Computed values

| formula | space group | case | method | remark | electron effective mass [m_e] |
|---|---|---|---|---|---|
| Al2RhS6Sc | R-3, no. 148 | - | WC | - | 1.14 |
| Cu2HgSSiTe3 | Cm, no. 8 | - | DFT-HSE06 | - | 0.19 |
| F5In4Li | I4/m, no. 87 | - | r2SCAN+rVV10 | - | 0.25 |
| As7Ga6In | R3m, no. 160 | - | DFT-r2SCAN | - | 0.04 |
| AuI4In | I-4, no. 82 | - | DFT-r2SCAN | - | 0.39 |
| InGa3P2Sb2 | C2 | - | DFT (LDA) | - | 0.04 |
| CuLaMgP2 | P3m1, no. 156 | - | DFT (LDA) | - | 0.46 |
| Ca6S2Se3 | C2/m, no. 12 | - | mTASK | doubtful | 0.63 |
| Ba3MgN2O | P4/mmm, no. 123 | - | DFT-HSE06 | - | 0.26 |
| SnSi9 | I-4 | - | TASK | doubtful | 0.26 |
| AsCdGaS | R3m, no. 160 | - | DFT (LDA) | - | 0.05 |
| BeCdZn2Se4 | Pmm2 | - | TASK | - | 0.19 |
| GeO6Pd2 | C2/m, no. 12 | - | TM | - | 0.95 |
| CaH4O2BrCl | Imm2 | - | DFT-HSE06 | - | 0.46 |
| AlGaIn3N8Sc3 | P2/m, no. 10 | - | DFT-PBEsol | - | 0.25 |
| C2CaCdN4 | R-3m, no. 166 | 1/1 superlattice | DFT-r2SCAN | - | 0.66 |
| Al5P2Sb3 | Imm2, no. 44 | - | DFT-r2SCAN | - | 0.37 |
| Sc4Se5S | Fdd2 | - | DFT-PBEsol | doubtful | 0.36 |
| ScSb2O4Cl | P4/mmm | - | DFT-r2SCAN | - | 0.28 |
| S2Sc2Te | Immm, no. 71 | - | DFT (LDA) | - | 0.68 |
| S3Se2TeZn6 | P31m, no. 157 | - | DFT-r2SCAN | - | 0.18 |
| Rb2SBr6 | Fm-3m | - | v2-sregTM | - | 0.42 |
| GeLiNiSc | F-43m, no. 216 | - | WC | doubtful | 0.83 |
| Pb5S2Se3 | R-3m, no. 166 | - | DFT-HSE06 | doubtful | 0.15 |